compound & space group & theory & average electron effective mass [m_e] \\
\hline
V$_{2}$GaInO$_{8}$ & C2/m, monoclinic & GGA-PBEsol & 2.79 \\
Li2SnGeSe4 & Cm & r²SCAN & 0.44 \\
GaYSc$_{2}$N$_{4}$ & C2/m, monoclinic & r²SCAN+SOC & 0.36 \\
Al$_{4}$S$_{2}$TeSe$_{3}$ & P1, triclinic & GGA-PBEsol & 0.38 \\
LaSbO$_{4}$ & I4$_{1}$/a, tetragonal & GGA-PBEsol & 0.46 \\
ZnSrSbH & P3m1, trigonal & r²SCAN & 0.25 \\
SnLi$_{2}$GeSe$_{2}$S$_{2}$ & Fmm2, orthorhombic & r²SCAN & 0.68 \\
As2STeSe & P2/m & optB86b-vdW & 0.11 \\
GaBNAs & Amm2, orthorhombic & optB88-vdW & 0.30 \\
BeSiSb$_{2}$ & I-42d, tetragonal & GGA-PBEsol & 0.29 \\
LaCaAsTe & R3m, rhombohedral & WC & 0.35 \\
ZrAg$_{3}$NaS$_{4}$ & P-43m, cubic & HSE & 0.37 \\